First-principles data

compound  space group  method  result
Na₃BaAs₂  Immm, orthorhombic  r2SCAN+rVV10 shifted to the HSE06 gap  zero-frequency electronic refractive index 2.80; ε_inf 7.84; optical constant n at 589 nm 3.32; zero-frequency electronic birefringence Δn(0) 0.188; optical birefringence at 589 nm 0.669; absorption threshold for vertical transitions at α = 1 μm⁻¹ 1.54 eV
C₁₆H₁₅NO₃S  P-1, triclinic  r2SCAN+rVV10 shifted to the HSE06 gap  zero-frequency electronic refractive index 1.80; ε_inf 3.25; optical constant n at 589 nm 1.86; zero-frequency electronic birefringence Δn(0) 0.181; optical birefringence at 589 nm 0.202; Abbe number (νd) 20
Ba2CaNpS6  P21/c  r2SCAN+rVV10 shifted to the HSE06 gap  zero-frequency electronic refractive index 2.60; ε_inf 6.77; optical constant n at 589 nm 3.21; zero-frequency electronic birefringence Δn(0) 0.022; optical birefringence at 589 nm 0.640; absorption threshold for vertical transitions at α = 1 μm⁻¹ 1.77 eV
VF₅  Pnma, orthorhombic  r2SCAN+rVV10 shifted to the HSE06 gap  zero-frequency electronic refractive index 1.71; ε_inf 2.93; optical constant n at 589 nm 1.75; zero-frequency electronic birefringence Δn(0) 0.133; optical birefringence at 589 nm 0.147; Abbe number (νd) 24
FeOF  Pmc2₁, orthorhombic  r2SCAN+U shifted to the HSE06 gap  zero-frequency electronic refractive index 1.99; ε_inf 3.95; optical constant n at 589 nm 2.07; zero-frequency electronic birefringence Δn(0) 0.100; optical birefringence at 589 nm 0.115; Abbe number (νd) 15
Tl₂BaCeSe₄  P2/m, monoclinic  r2SCAN+rVV10 shifted to the HSE06 gap  zero-frequency electronic refractive index 2.82; ε_inf 7.97; optical constant n at 589 nm 2.92; zero-frequency electronic birefringence Δn(0) 0.227; optical birefringence at 589 nm 0.476; absorption threshold for vertical transitions at α = 1 μm⁻¹ 1.30 eV
Y₃ScC₂S₂  P3m1, trigonal  r2SCAN shifted to the HSE06 gap  zero-frequency electronic refractive index 3.31; ε_inf 11.0; optical constant n at 589 nm 3.32; zero-frequency electronic birefringence Δn(0) 0.358; optical birefringence at 589 nm 0.349; absorption threshold for vertical transitions at α = 1 μm⁻¹ 1.03 eV
Rb₂CoSe₂  Ibam, orthorhombic  r2SCAN+rVV10 shifted to the HSE06 gap  zero-frequency electronic refractive index 1.97; ε_inf 3.88; optical constant n at 589 nm 2.05; zero-frequency electronic birefringence Δn(0) 0.151; optical birefringence at 589 nm 0.196; Abbe number (νd) 15
CsScGe2Br8  P-3  r2SCAN+rVV10 shifted to the HSE06 gap  zero-frequency electronic refractive index 2.06; ε_inf 4.25; optical constant n at 589 nm 2.16; zero-frequency electronic birefringence Δn(0) 0.065; optical birefringence at 589 nm 0.100; Abbe number (νd) 14
Cs₂NpO₂F₄  C2/m, monoclinic  r2SCAN shifted to the HSE06 gap  zero-frequency electronic refractive index 1.59; ε_inf 2.54; optical constant n at 589 nm 1.61; zero-frequency electronic birefringence Δn(0) 0.144; optical birefringence at 589 nm 0.149; Abbe number (νd) 65
RbUI₄  C2/m, monoclinic  r2SCAN+rVV10 shifted to the HSE06 gap  zero-frequency electronic refractive index 1.92; ε_inf 3.67; optical constant n at 589 nm 2.22; zero-frequency electronic birefringence Δn(0) 0.071; optical birefringence at 589 nm 0.632; absorption threshold for vertical transitions at α = 1 μm⁻¹ 2.12 eV
Ag₂CdSiTe₃Se  Cm, monoclinic  r2SCAN+rVV10 shifted to the HSE06 gap  zero-frequency electronic refractive index 2.89; ε_inf 8.34; optical constant n at 589 nm 3.28; zero-frequency electronic birefringence Δn(0) 0.105; optical birefringence at 589 nm 0.274; absorption threshold for vertical transitions at α = 1 μm⁻¹ 1.27 eV
C12S2Cl10  C2/c  r2SCAN+rVV10 shifted to the HSE06 gap  zero-frequency electronic refractive index 1.95; ε_inf 3.81; optical constant n at 589 nm 2.02; zero-frequency electronic birefringence Δn(0) 0.364; optical birefringence at 589 nm 0.420; Abbe number (νd) 17
Ag₈SiS₆  Pmn2₁, orthorhombic  r2SCAN shifted to the HSE06 gap  zero-frequency electronic refractive index 2.72; ε_inf 7.42; optical constant n at 589 nm 2.89; zero-frequency electronic birefringence Δn(0) 0.023; optical birefringence at 589 nm 0.058; absorption threshold for vertical transitions at α = 1 μm⁻¹ 1.41 eV
Sr₃Sc₂TeO₉  P-3m1, trigonal  r2SCAN shifted to the HSE06 gap  zero-frequency electronic refractive index 1.92; ε_inf 3.67; optical constant n at 589 nm 1.95; zero-frequency electronic birefringence Δn(0) 0.004; optical birefringence at 589 nm 0.004; Abbe number (νd) 42
Sr₂GeO₄  Fddd, orthorhombic  r2SCAN shifted to the HSE06 gap  zero-frequency electronic refractive index 1.73; ε_inf 2.98; optical constant n at 589 nm 1.75; zero-frequency electronic birefringence Δn(0) 0.019; optical birefringence at 589 nm 0.020; Abbe number (νd) 49
Sr₆CdHf(BO₃)₆  R-3, rhombohedral  r2SCAN shifted to the HSE06 gap  zero-frequency electronic refractive index 1.74; ε_inf 3.02; optical constant n at 589 nm 1.76; zero-frequency electronic birefringence Δn(0) 0.015; optical birefringence at 589 nm 0.016; Abbe number (νd) 59
C₂₂H₁₃BrO₃  P-1, triclinic  r2SCAN+rVV10 shifted to the HSE06 gap  zero-frequency electronic refractive index 1.97; ε_inf 3.89; optical constant n at 589 nm 2.19; zero-frequency electronic birefringence Δn(0) 0.558; optical birefringence at 589 nm 0.935; absorption threshold for vertical transitions at α = 1 μm⁻¹ 2.49 eV
RaCeO₃  Imma, orthorhombic  r2SCAN shifted to the HSE06 gap + spin-orbit coupling  zero-frequency electronic refractive index 2.07; ε_inf 4.28; optical constant n at 589 nm 2.13; zero-frequency electronic birefringence Δn(0) 0.015; optical birefringence at 589 nm 0.016; Abbe number (νd) 25
Rb4Ca3H10  I4/mmm  r2SCAN shifted to the HSE06 gap  zero-frequency electronic refractive index 1.66; ε_inf 2.77; optical constant n at 589 nm 1.71; zero-frequency electronic birefringence Δn(0) 0.002; optical birefringence at 589 nm 0.003; Abbe number (νd) 21
Na₂In(CO₃)(PO₄)  P2₁/m, monoclinic  r2SCAN shifted to the HSE06 gap  zero-frequency electronic refractive index 1.56; ε_inf 2.44; optical constant n at 589 nm 1.58; zero-frequency electronic birefringence Δn(0) 0.075; optical birefringence at 589 nm 0.078; Abbe number (νd) 62
KTlAgCl₃  P2₁/m, monoclinic  r2SCAN+rVV10 shifted to the HSE06 gap  zero-frequency electronic refractive index 1.84; ε_inf 3.40; optical constant n at 589 nm 1.89; zero-frequency electronic birefringence Δn(0) 0.028; optical birefringence at 589 nm 0.039; Abbe number (νd) 22
beta-Na₂U₂O₇  -  r2SCAN shifted to the HSE06 gap + spin-orbit coupling  zero-frequency electronic refractive index 1.95; ε_inf 3.81; optical constant n at 589 nm 2.01; zero-frequency electronic birefringence Δn(0) 0.061; optical birefringence at 589 nm 0.043; Abbe number (νd) 21
Rb₆BaBr₈  Fm-3m, cubic  r2SCAN+rVV10 shifted to the HSE06 gap  zero-frequency electronic refractive index 1.59; ε_inf 2.54; optical constant n at 589 nm 1.62; Abbe number (νd) 37; absorption threshold for vertical transitions at α = 1 μm⁻¹ 5.67 eV; calculated absorption edge offset above Eg 0.01 eV